First-principles data

Crystal; Space group; Theory; Remark; Result
CuAlF₅; #71; r2SCAN shifted to the HSE06 gap; -; "a-axis refractive index at 589 nm 1.43; refractive index at 589 nm for light polarized along b 1.41; real part of the refractive index for E ∥ c at 589 nm 1.44"
Ca₂Ir₃Si₅; #15; DFT (r2SCAN); -; elastic constant C46 -13.4 GPa
La3Ni2Si4; C2/m; DFT (r2SCAN); -; elastic constant C46 5.0 GPa
ErMn2O5; Pbam; r2SCAN+U; "4f levels left out; 4f moments left out"; "first-order pressure coefficient of the electronic gap 6.6 meV/GPa; calculated bandgap volume deformation potential αV -1.15 eV; calculated slope of the minimum direct gap vs. ln(V/V0) -1.05 eV; normalized volume derivative of the magnetic moment, (V/M)(dM/dV) 0.28; bulk modulus (K) 173 GPa"